Calculated properties

With PBEsol on rescaled r²SCAN geometries, we obtain for a free-standing 0.29 nm thick (110) film of Ta2Si in I4/mcm (3 atomic layers, both faces Ta-terminated and cut 0.75 Å above the next Si layer, 300 K, current along [001]) (remark: not checked against measurements; the relaxation wasn't fully converged; functionals differ widely on its moments) a conductance per unit width in the ballistic limit (Fermi energy shifted by -0.2 eV) of 4.42 G₀/nm, a conductance per unit width in the ballistic limit (Fermi energy shifted by -0.1 eV) of 4.37 G₀/nm, a conductance per unit width in the ballistic limit (Fermi energy shifted by +0.1 eV) of 3.94 G₀/nm and a conductance per unit width in the ballistic limit (Fermi energy shifted by +0.2 eV) of 3.32 G₀/nm.
With r2SCAN, we obtain for a free-standing 0.76 nm thick (10-10) film of Ni2Al3 in P-3m1 (7 atomic layers, both faces Al-terminated, 300 K, current along [0001]) (remark: not checked against measurements) a ballistic conductance per unit width of 3.15 G₀/nm, a ballistic electrical conductance divided by cross-section area of 0.320 ×10¹⁵ S/m², a Sharvin conductance per unit area relative to the bulk value of 0.748 and a conductivity relative to bulk at the same constant relaxation time of 0.626.
With PBEsol + non-self-consistent spin-orbit coupling on rescaled r²SCAN geometries, we obtain for an unsupported 0.69-nm-thick nanosheet with (100) faces, made of AsNb in #109 (slab of 4 atomic layers, ordered N adlayer (2.4 atoms/nm²) on the top surface, 300 K, transport along [001]) (remark: not checked against measurements; functionals differ widely on its moments; run without spin, though it may be magnetic) a ballistic conductance per unit width of 0.903 G₀/nm, a ballistic electrical conductance divided by cross-section area of 0.102 ×10¹⁵ S/m², a Sharvin conductance per unit area relative to the bulk value of 5.07, a conductivity relative to bulk at the same constant relaxation time of 1.45 and a fraction of the adsorbate-free film's ballistic conductance along the same lattice direction of 0.445.
With RPBE on rescaled r²SCAN geometries, we obtain for an unsupported 0.59-nm-thick nanosheet with (001) faces, made of AsTa in #109 (4 atomic planes, different top and bottom terminations (top: Ta), ordered array of 8.4 F adatoms per nm² on the upper surface, at 300 K, current flow in the better-conducting in-plane ⟨100⟩ direction) (remark: not checked against measurements) a ballistic conductance per unit width of 4.43 G₀/nm, a ballistic electrical conductance divided by cross-section area of 0.580 ×10¹⁵ S/m², a Sharvin conductance per unit area relative to the bulk value of 14.3, a conductivity relative to bulk at the same constant relaxation time of 11.4 and a fraction of the adsorbate-free film's ballistic conductance along the same lattice direction of 0.943.